Calculated properties

Crystal  Space group  Functional  Average electron effective mass [m_0]
Ba2DyWO6  C2/m  r²SCAN+U  0.82
CaY2SnO6  R-3, #148  DFT (r2SCAN)  0.46
LiTl2ScCl6  Fm-3m, #225  r²SCAN+rVV10  3.60
Cr2Se2BrCl  Pmm2, #25  r²SCAN+rVV10  0.61